DFT results

r²SCAN+rVV10 gives Ba2MnNbO6 [Fm-3m] (spins alternating (111) planes) (remark: doubtful: it includes the strain energy of another functional's geometry) an energy relative to the ferromagnetic start of 180.5 meV per Mn atom.

LDA gives Zr2PdMn3Al2 [P3m1] (treated as non-magnetic) (remark: doubtful: it includes the strain energy of another functional's geometry) an energy relative to the ferromagnetic start of -357.3 meV per Mn atom.

RPA@PBEsol predicts that Mn2Ge [P6_3/mmc] (treated as non-magnetic) (remark: doubtful: it includes the strain energy of another functional's geometry) has an energy relative to the ferromagnetic start of 262.9 meV per Mn atom.

MS-PBEl gives ZrMn6AlIn3Sn2 [P-6m2] (alternating spin-up and spin-down (10-11) planes) (remark: doubtful: it includes the strain energy of another functional's geometry) an energy relative to the ferromagnetic start of 17.82 meV per Mn atom.

LDA predicts that Mg2MnCl6 [C2/m] (treated as non-magnetic) (remark: doubtful: it includes the strain energy of another functional's geometry) has an energy relative to the ferromagnetic start of 1672 meV per Mn atom.

LDA gives Hf3Zr2MnGaSb2 [Amm2] (treated as non-magnetic) (remark: doubtful: it includes the strain energy of another functional's geometry) an energy relative to the ferromagnetic start of 412.2 meV per Mn atom.

WC gives Ba2MnZn2As2O2 [I4/mmm] (treated as non-magnetic) (remark: doubtful: it includes the strain energy of another functional's geometry) an energy relative to the ferromagnetic start of 1242 meV per Mn atom.

TM predicts that LaMn2Si2C [P4/mmm] (treated as non-magnetic) (remark: doubtful: it includes the strain energy of another functional's geometry) has an energy relative to the ferromagnetic start of 20.21 meV per Mn atom.

GAM gives Mg2MnWO6 [P2_1/c] (treated as non-magnetic) an energy relative to the ferromagnetic start of 3477 meV per Mn atom.

PBEsol predicts that MnGe4S5 [I4] (spins alternating (001) planes) (remark: doubtful) has an energy relative to the ferromagnetic start of 12.01 meV per Mn atom.

MS1 predicts that MnPd3Ag4 [Immm] (treated as non-magnetic) (remark: doubtful: it includes the strain energy of another functional's geometry) has an energy relative to the ferromagnetic start of 2956 meV per Mn atom.

r2SCAN gives Li5MnPt6 [Immm] (spins alternating (110) planes) (remark: doubtful: it includes the strain energy of another functional's geometry) an energy relative to the ferromagnetic start of -3.37 meV per Mn atom.

r2SCAN gives Pd8Mn [I4/mmm] (no spin) (remark: doubtful: it includes the strain energy of another functional's geometry) an energy relative to the ferromagnetic start of 2943 meV per Mn atom.

OFR2 predicts that Mn3NP [Cmcm] (alternating spin-up and spin-down (100) planes) (remark: doubtful: it includes the strain energy of another functional's geometry) has an energy relative to the ferromagnetic start of 12.60 meV per Mn atom.

r2SCAN predicts that NaMnSi2O6 [C2/c] (treated as non-magnetic) has an energy relative to the ferromagnetic start of 2493 meV per Mn atom.

RPA@PBEsol gives Hf2Mn4Al3 [P-3m1] (treated as non-magnetic) (remark: doubtful: it includes the strain energy of another functional's geometry) an energy relative to the ferromagnetic start of 98.12 meV per Mn atom.

HSE06 gives Y3MnAl3SiGe [P-6] (alternating spin-up and spin-down (10-11) planes) (remark: doubtful: it includes the strain energy of another functional's geometry) an energy relative to the ferromagnetic start of -263.6 meV per Mn atom.

WC gives ordered MnGa0.25Al0.75 [Pmmm] (treated as non-magnetic) (remark: doubtful: it includes the strain energy of another functional's geometry) an energy relative to the ferromagnetic start of 313.7 meV per Mn atom.

HSE06 gives MnPd2Al4 [R-3m] (alternating spin-up and spin-down (0001) planes) (remark: doubtful: it includes the strain energy of another functional's geometry) an energy relative to the ferromagnetic start of -29.39 meV per Mn atom.

LAK predicts that KMnBiCl6 [P312] (treated as non-magnetic) (remark: doubtful: it includes the strain energy of another functional's geometry) has an energy relative to the ferromagnetic start of 3903 meV per Mn atom.

LDA gives Na2MnF6 [P-31m] (treated as non-magnetic) (remark: doubtful: it includes the strain energy of another functional's geometry) an energy relative to the ferromagnetic start of 1945 meV per Mn atom.

MS0 gives Mg2MnIBr5 [Cm] (alternating spin-up and spin-down (010) planes) (remark: doubtful: it includes the strain energy of another functional's geometry) an energy relative to the ferromagnetic start of -4.30 meV per Mn atom.

SOGGA predicts that BaLa2MnS5 [I4/mcm] (treated as non-magnetic) (remark: doubtful: it includes the strain energy of another functional's geometry) has an energy relative to the ferromagnetic start of 1204 meV per Mn atom.

AM05 predicts that Mn3ZnC2 [P6_3/mmc] (alternating spin-up and spin-down (11-20) planes) (remark: doubtful: it includes the strain energy of another functional's geometry) has an energy relative to the ferromagnetic start of 104.9 meV per Mn atom.